Simulation summary

## CHCCCHO* fragmentation step giving CCCHO* + CH* on an Mo(110) slab
rev-vdW-DF2 results
remark: this method missed its lab check
intrinsic activation energy of the surface step, from the adsorbed reactant: 0.72 eV

## SiHCl3* → SiCl3* + H* on the Mo/Si-terminated (110) surface of tetragonal MoSi2
RPBE//rev-vdW-DF2 results
remark: the saddle is mainly another motion than the bond's breaking
intrinsic activation energy of the surface step, from the adsorbed reactant: 0.21 eV
transition-state level on the energy profile, with the gas-phase reactant as zero: -0.46 eV

## reaction B2* → 2 B* on Si-terminated C54-TiSi2(111)
optB88-vdW//rev-vdW-DF2 results
remark: the same calculation in rev-vdW-DF2 missed its lab check; the saddle has no imaginary mode on a rigid slab; the surface itself rearranges; the barrier may be too low, as DFT didn't follow the whole path
intrinsic activation energy of the surface step, from the adsorbed reactant: 1.51 eV

## elementary step NH3* → NH2* + H* on Rh(111) precovered with 1.3 cyclopentadienyl groups per nm², A = 1.57 nm²
RPBE//rev-vdW-DF2 results
intrinsic activation energy of the surface step, from the adsorbed reactant: 1.42 eV
reverse activation energy relative to the separately adsorbed products: 1.18 eV
transition-state level on the energy profile, with the gas-phase reactant as zero: 1.01 eV

## RuH(PF2)(ads) → Ru(PF2)(ads) + H(ads) on the Ru(0001) surface
r²SCAN+rVV10//rev-vdW-DF2 results
remark: the same calculation in rev-vdW-DF2 missed its lab check
intrinsic activation energy of the surface step, from the adsorbed reactant: 0.11 eV

## cleavage of CH2NC* into CH2* and CN* on MnP-type RhSi(011) terminated by Si (axis convention b < a < c)
r²SCAN+rVV10//rev-vdW-DF2 results
remark: the same calculation in rev-vdW-DF2 missed its lab check
intrinsic activation energy of the surface step, from the adsorbed reactant: 1.31 eV

## the reaction COH* → CO* + H* on Co/Si-terminated CoSi(100)
r²SCAN+rVV10//rev-vdW-DF2 results
remark: the same calculation in rev-vdW-DF2 missed its lab check; the saddle has no imaginary mode on a rigid slab; the saddle is mainly another motion than the bond's breaking; the slab's lower magnetic state isn't used
intrinsic activation energy of the surface step, from the adsorbed reactant: 0.23 eV

## the reaction Ni(CH2CHCH2)(Cp)* → Ni(CH2CHCH2)* + (Cp)* on Ni/Si-terminated NiSi(010) (axes b < a < c)
optB88-vdW//rev-vdW-DF2 results
remark: the same calculation in rev-vdW-DF2 missed its lab check; the path may rise further; only an estimate, as no saddle converged
intrinsic activation energy of the surface step, from the adsorbed reactant: 0.09 eV
transition-state level on the energy profile, with the gas-phase reactant as zero: -2.12 eV